Calculated properties

Zr2WMo [P4mm]
functional: MACE-MPA-0 (machine-learned potential)
formation energy: 0.03 eV/atom

wurtzite ZnSe [P63mc]
functional: rSCAN
remark: doubtful: it includes the strain energy of another functional's geometry
formation energy: -0.85 eV/atom
experiment: ZnSe (F-43m): formation enthalpy -163 kJ/mol (298 K)

Mo8Sn [I4/mmm]
functional: PET-OMat-S (machine-learned potential)
formation energy: 0.31 eV/atom

Ni4Co3Fe2 [C2/m]
functional: HSE06 hybrid DFT
remark: doubtful: it includes the strain energy of another functional's geometry
formation energy: -0.14 eV/atom

GaBi4Se7 [P-3m1]
functional: vdW-DF3-opt1
remark: doubtful: it includes the strain energy of another functional's geometry
formation energy: -0.36 eV/atom

Zn4CuRh3 [Cmcm]
functional: DFT (PBEsol)
formation energy: -0.36 eV/atom

CoNb [Pmma]
functional: HSE06 hybrid DFT
formation energy: 0.26 eV/atom

PdPt2NiSc4 [R-3m]
functional: MACE-MPA-0 (machine-learned potential)
formation energy: -0.99 eV/atom